{"compound": "hydroxylated m-HfO₂(-111) with terminal and bridging OH coverages of 2.3 and 2.3 nm⁻²", "system": "surface O atom (bonded to 3 Hf, and to Hf of the adsorbate; 1.1 Å below the adsorbate-free surface's top heavy atom) beside intact adsorbed Hf(OtBu)4, coverage 0.57 per nm²", "method": "r2SCAN on r2SCAN+rVV10 geometries", "ground-state Bader charge of O [e]": -1.36, "Bader charge on O in the core-hole state, including the charge of the hole [e]": -0.82}
{"compound": "clean Cu₂O(111)", "system": "O atom (bonded to H and C, and to Cu of the surface; donating an H bond to O) of intact adsorbed MeOH, coverage 0.81 per nm²", "method": "r2SCAN on r2SCAN+rVV10 geometries", "remark": "another termination may be more stable; the surface is metastable, as it has a lower form; includes a rearrangement of the slab", "ground-state Bader charge of O [e]": -1.21, "Bader charge on O in the core-hole state, including the charge of the hole [e]": -0.80, "change in adsorbate Bader electron population from the ground state to the core-hole state (overestimates electron transfer)": 0.25}
{"compound": "hexagonal La2O3", "space_group": "P-3m1", "system": "Hf on La's site next to interstitial O, charge -1, atom: O with 1 Hf at 2.03 Å and 3 La at 2.49 to 2.58 Å, 2.0 Å from the defect", "method": "DFT (r2SCAN)", "ground-state Bader charge of O [e]": -1.37, "change in O Bader charge relative to the perfect crystal [e]": -0.01}
{"compound": "clean β-Ga₂O₃(010) surface", "system": "surface O atom (bonded to 2 Ga, and to Ga of the adsorbate; 0.1 Å below the adsorbate-free surface's top heavy atom) beside reacted GaEt3 (split into C4H10Ga (on O) and C2H5 (on Ga)), coverage 0.73 per nm²", "method": "r2SCAN on r2SCAN+rVV10 geometries", "remark": "the surface is metastable, as it has a lower form; other products may be lower", "ground-state Bader charge of O [e]": -1.30, "Bader charge on O in the core-hole state, including the charge of the hole [e]": -0.79}